The (110) surface plane of ThAs (space group Pm-3m, #221) was studied in DFT (PBE), where its E_surf equals 0.94 J/m^2.
Within PBEsol, Si: silicon with 1 Cu and 1 Li added, in charge state +1, structure d0e932 is found to have an energy relative to the initial configuration of -2.48 eV.
The (10-12) surface of BaAuSb (space group P63/mmc) was studied in r2SCAN+rVV10, where its E_surf equals 0.73 J/m^2.
Within HSE06+D3, CsLiO (space group R-3m, #166) is found to have an E_f of -1.42 eV atom⁻¹.
The (010) surface plane of PdTlPb (space group Fmmm, #69) was studied in r2SCAN meta-GGA, where its work function equals 3.99 eV.
TbNi₁₂B₆ (space group R-3m, #166) was studied in r2SCAN meta-GGA (remark: 4f moments left out), where its magnetization M equals 0.00 μB/atom.
Within r2SCAN+rVV10, Li₃BO₃ (space group P6₃/m, #176) is found to have a magnetization M of 0.00 μB/atom.
Nb-doped MoS₂ (10^20.7 cm⁻³) grown at 1100 °C with an anion share of 0.86 was studied in r2SCAN, where its log10 of the hole concentration in cm⁻³ equals 20.70, its log10 concentration at the solubility limit (at./cm³) equals 20.89 and its supersaturation (μ − μ_sat) equals -0.152 eV.
Ti/Si(1 ML)/GaP(110) was studied in DFT (PBEsol), where its decimal logarithm of the density of states at the middle of the band gap equals 14.08 per eV and cm² and its separation work equals 3.18 J/m^2.
TlAl₂PS₂ (space group P-4m2, #115) was studied in rev-vdW-DF2, where its magnetization M equals 0.00 μB/atom.
Within r2SCAN+rVV10, LiGaGe (space group F-43m) is found to have a calculated minimum direct energy gap of 0.52 eV.
Within HSE06+D3, ottemannite Sn2S3 (space group Pnma) is found to have a calculated minimum direct energy gap of 1.06 eV, a crystal density of 4.98 g/cm³ and an energy above the lowest-energy combination of other phases of 2 meV atom⁻¹. In experiments on Sn2S3 (Pnma), the density is 4.806 g/cm³ (ottemannite, calculated from X-ray cell).
BaLaCuO₄ (space group I4mm, #107) was studied in DFT (PBEsol), where its volume equals 13.7 A^3/atom.
TmNi₂In (space group Pmma, #51) was studied in r2SCAN meta-GGA, where its volume equals 17.1 A^3/atom.
Within r2SCAN+rVV10, Th₂N₂Se (space group P-3m1, #164) is found to have an E_f of -2.24 eV atom⁻¹.
Within r2SCAN+D4, AlOCl (space group Pmmn, #59) is found to have a crystal density of 2.93 g/cm³ and an energy above the lowest-energy combination of other phases of 6 meV atom⁻¹. In the lab, it shows a density of 2.6 g/cm³ (powder, X-ray density, X-ray diffraction).